DFT results

r²SCAN run on ZnPdGaO4 (C2/m) finished: formation energy per atom = -1.36 eV per atom
r²SCAN+rVV10 run on Rb2TlSbCl6 (P21/c) finished: formation energy per atom = -1.62 eV per atom
r²SCAN run on Sc2Mg2Pd (I4/mmm) finished: formation energy per atom = -0.39 eV per atom
r²SCAN+rVV10 run on Li2TlAg3Br6 (C2/m) finished: formation energy per atom = -0.90 eV per atom
r²SCAN run on YRh2Ga3 (P6/mmm) finished: formation energy per atom = -0.79 eV per atom
r²SCAN run on Ba2ZnF6 (P21/c) finished: formation energy per atom = -3.63 eV per atom
r²SCAN+U run on Ca2ZrMoO6 (P21/c) finished: formation energy per atom = -3.15 eV per atom
r²SCAN run on BaOs2Si2 (Fddd) finished: formation energy per atom = -0.54 eV per atom
r²SCAN run on Hf2Ti3Cu2 (R3m) finished: formation energy per atom = -0.03 eV per atom
r²SCAN run on Cu14AuGa (Amm2) finished: formation energy per atom = -0.01 eV per atom
r²SCAN run on LaFe2Co2B (Cmm2) finished: formation energy per atom = -0.10 eV per atom
r²SCAN run on LaCrMnC2 (I-4m2) finished: formation energy per atom = -0.14 eV per atom